First-principles data

Task: estimate the r2SCAN result for the (001) surface of CrIr2 [Cmcm] (8.5 Å thick film).
Answer: theoretical electronic band gap 0.0 eV

Q: What does HSE06 give for the (11-20) surface of Ba3Au [R-3m] (6.9 Å film)?
A: The theoretical electronic band gap is 0.0 eV.